DFT results

HfTi3C2N2 in Pm, V substituting for Ti (site 3 of 3), 1 in 12
functional: r2SCAN meta-GGA
substitution energy: 1.4 eV

ditantalum silicide in I4/mcm, germanium incorporated on the silicon sublattice, 1/8 substitution
functional: DFT (PBE)
remark: doubtful: it includes the strain energy of another functional's geometry
substitution energy: 1.0 eV

TiMoRh3Co3 in P4mm, Ru substituting for Co (next to 4 Co, 4 Mo and 4 Rh), 1 in 12
functional: DFT (PBEsol)
substitution energy: 0.2 eV

hcp cobalt in P6_3/mmc, substitutional palladium atom, 1/36 substitution
functional: MACE-MPA-0 (machine-learned potential)
substitution energy: 0.4 eV

zinc oxide in F-43m, mercury incorporated on the zinc sublattice, 1/16 substitution
functional: PBE+D3(BJ)
remark: doubtful: it includes the strain energy of another functional's geometry
substitution energy: 2.6 eV

PdCo3GeSi3 in R3, lead incorporated on the germanium sublattice, 1/4 substitution
functional: DFT (PBEsol)
substitution energy: 2.4 eV

In2SeS in Pm, As substituting for S (site 2 of 2), 1 in 8
functional: PET-OMat-S+D3(BJ) (machine-learned potential)
substitution energy: 1.6 eV

SnSi4C5 in P3m1, antimony incorporated on the silicon sublattice (site 1 of 4), 1/16 substitution
functional: DFT (PBEsol)
remark: doubtful
substitution energy: 3.7 eV

disodium hydrogen phosphate in P2_1, fluorine incorporated on the oxygen sublattice (site 4 of 4), 1/16 substitution
functional: DFT (PBEsol)
substitution energy: 2.6 eV

Ga3AsSb2 in Pm, titanium incorporated on the gallium sublattice (site 3 of 6), 1/12 substitution
functional: MACE-MPA-0 (machine-learned potential)
substitution energy: 1.2 eV

magnesium gallate in I4_1/amd, germanium incorporated on the gallium sublattice, 1/8 substitution
functional: DFT (PBE)
substitution energy: 2.3 eV

AlRu2Ta in P4/mmm, platinum incorporated on the ruthenium sublattice, 1/16 substitution
functional: SCAN
remark: doubtful: it includes the strain energy of another functional's geometry
substitution energy: 0.3 eV

ScPb2TaO6 in Amm2, Cu substituting for Pb, 1 in 8
functional: MACE-MPA-0 (machine-learned potential)
substitution energy: 2.5 eV

tetragonal WSi2 in I4/mmm, Ta substituting for W, under -0.5% of biaxial strain in the (001) plane, 1 in 9
functional: DFT (PBE)
remark: doubtful: it includes the strain energy of another functional's geometry
substitution energy: -0.2 eV

Al2In3N5 in R3m, titanium incorporated on the indium sublattice (site 2 of 3), 1/12 substitution
functional: DFT (PBE)
remark: doubtful
substitution energy: -2.7 eV

MoVSe4 in P-6m2, Cr substituting for Mo, 1 in 4
functional: DFT-LDA
remark: doubtful: it includes the strain energy of another functional's geometry
substitution energy: 0.7 eV

H4NF phase I, sulfur incorporated on the nitrogen sublattice, 1/6 substitution
functional: DFT-LDA
remark: doubtful
substitution energy: 5.0 eV

GaBP2 in R3m, Sn substituting for Ga, 1 in 7
functional: r²SCAN+D3(BJ)
remark: doubtful
substitution energy: 2.4 eV

Ge2Si3 in C2/m, bismuth incorporated on the germanium sublattice (next to 3 Ge and 1 Si), 1/12 substitution
functional: PET-OMAD-S (machine-learned potential)
substitution energy: 1.4 eV

CdHg3Te4 in P-43m, Ga substituting for Cd, 1 in 4
functional: PET-OMAD-S (machine-learned potential)
substitution energy: 0.2 eV

LiRhB2 in P-6m2, C substituting for B, 1 in 12
functional: SevenNet-0 (machine-learned potential)
substitution energy: 0.6 eV

TiSi3O8 in Immm, nitrogen incorporated on the oxygen sublattice (site 2 of 3), 1/24 substitution
functional: SevenNet-l3i5+D3(BJ) (machine-learned potential)
substitution energy: 4.8 eV

B3Al4NAs6 in Cm, Si substituting for B (site 1 of 3), 1 in 9
functional: r2SCAN meta-GGA
remark: doubtful: it includes the strain energy of another functional's geometry
substitution energy: 0.4 eV

Mo2S2SeTe in P3m1, Sb substituting for Mo (site 4 of 4), 1 in 12
functional: DFT-LDA
substitution energy: 4.2 eV